Simulation summary

zircon (ZrSiO4), interstitial tantalum atom (Ta_i) / r²SCAN (remark: this charge state isn't settled) / Bader charge on Ta for defect charge state q = +5 2.93 e / Bader charge on Ta for defect charge state q = +4 2.59 e / Bader charge on Ta for defect charge state q = +3 2.25 e / Bader charge on Ta for defect charge state q = +2 1.90 e / Bader charge on Ta for defect charge state q = +1 1.58 e / Bader charge on Ta for defect charge state q = 0 1.22 e
ordered Mg0.25Zn0.75Se [P-43m], tantalum-for-zinc substitution (TaZn), alloy with ordered site occupancies / r²SCAN / Bader charge on Ta for defect charge state q = +3 1.94 e / Bader charge on Ta for defect charge state q = +2 1.75 e / Bader charge on Ta for defect charge state q = +1 1.51 e
cristobalite-like germanium diselenide [I-42d], interstitial tantalum atom (Ta_i) / r2SCAN+rVV10 / Bader charge on Ta for defect charge state q = +3 1.66 e / Bader charge on Ta for defect charge state q = +2 1.65 e / Bader charge on Ta for defect charge state q = 0 1.61 e / Bader charge on Ta for defect charge state q = -2 1.52 e / Bader charge on Ta for defect charge state q = -3 1.59 e
magnesium aluminate spinel [Fd-3m], tantalum-for-aluminum substitution (TaAl) / r²SCAN / Bader charge on Ta for defect charge state q = +2 3.04 e / Bader charge on Ta for defect charge state q = +1 2.56 e / Bader charge on Ta for defect charge state q = 0 2.03 e / Bader charge on Ta for defect charge state q = -1 1.47 e